DFT results

crystal & symmetry & method & atomic volume [Å^3/atom] \\
\hline
rhombohedral SiGe$_{2}$N$_{4}$ & R3m, #160 & WC & 9.6 \\